C2 Mn1 Sc2 [#12] by MACE-MPA-0 (machine-learned potential) => modulus of rigidity (Hill average) 69.57 GPa, Hill-averaged Young's modulus 175.2 GPa, Poisson's ratio (Voigt–Reuss–Hill average) 0.259, polycrystalline longitudinal sound velocity 7.103 km s⁻¹, transverse wave speed cT in a polycrystalline solid 4.050 km s⁻¹, Debye temperature (elastic) 566.7 K
MnPdGa2 [P4/mmm] by DFT (r2SCAN) => magnetization M 0.7 μB per atom
C1 Hf3 N4 Zr2 [#139], (110) slab, 9.1 Å thin film by DFT (r2SCAN) (remark: doubtful: it includes the strain energy of another functional's geometry) => surface energy σ 1.6 J/m²
Nb3 Se4 [#176] by vdW-DF-C09 => density of states within about 0.4 eV of the Fermi energy 0.465 states/eV per atom